Simulation summary

Task: estimate the PBE0@PBE result for neutral bismuth on the antimony site in a sheet of ordered BiSbSe0.5Te2.5 (supercell of 20 atoms).
Answer: theoretical largest E_g near the Fermi energy 1.652 eV and theoretical highest occupied to lowest unoccupied eigenvalue gap 1.652 eV

Task: estimate the HSEsol result for the In2N5Sc2Y (100) surface [C2/m] (9.4 Å slab).
Answer: vacuum work function 5.17 eV

When the (110) surface of AlSb (F-43m) is measured, the ionisation energy is 5.22 eV (single crystal, (110) face, 2e+17 carriers per cm³, 300 K, p-type, photoemission threshold).
Q: What does r2SCAN+rVV10 give for the (110) surface of AlSb [F-43m] (8.7 Å film)?
A: The ionization potential (IP) is 5.12 eV.

Q: What does PBE give for a (001) film of HfZrSi2 (about 12 Å thick (on the ordered crystal's own axes))?
A: The vacuum work function is 3.17 eV.

Q: What does PBE+D4 give for a slab cut parallel to the (11-20) plane of ordered InP0.5Sb0.5 (~9 Å thick ({110} of the parent cubic lattice), outermost Sb replaced by Bi)?
A: The electron affinity χ is 3.80 eV.

Q: What does HSEsol give for ordered In0.8Al0.1Ga0.1P0.2As0.8 [Pm] (remark: doubtful: it includes the strain energy of another functional's geometry)?
A: The formation energy referenced to the R3m phases of In4AlPAs4 and In4GaPAs4 is 0.423 meV atom⁻¹.

Q: What does r2SCAN+D3(BJ) give for a substitutional phosphorus impurity at the selenium site in PtSeTe [P3m1] (16.7% P-doped)?
A: The mean density of states in a window of roughly ±0.4 eV centred on E_F is 0.244 states/eV per atom.

Q: What does PBE give for the O4RuW (100) surface [Cmmm] (3.4 Å slab)?
A: The surface energy is 1.93 J/m2.

Q: What does GFN1-xTB (tight binding) give for Ge9Si25P2 [Cm] (middle pair)?
A: The pair interaction energy E_int (negative values indicate attraction) is 0.556 eV.

As measured, SnS2 (P-3m1) has an electron affinity of 4.24 eV.
Task: estimate the PBE+D3(BJ) result for a two-dimensional crystal of 4H-tin disulfide (3 layers thick) (remark: doubtful).
Answer: electron affinity χ 5.33 eV

Q: What does PBE give for a neutral arsenic vacancy defect (site 1 of 5) in ordered In0.8Al0.2As [Cm] (supercell of 30 atoms)?
A: The average outward breathing displacement of the defect's nearest neighbours is -0.046 Å and the largest atomic shift in the host crystal is 0.867 Å.

Q: What does PBE give for the S4SnTi (110) surface [Imma] (5.1 Å slab)?
A: The surface energy is 0.25 J/m2.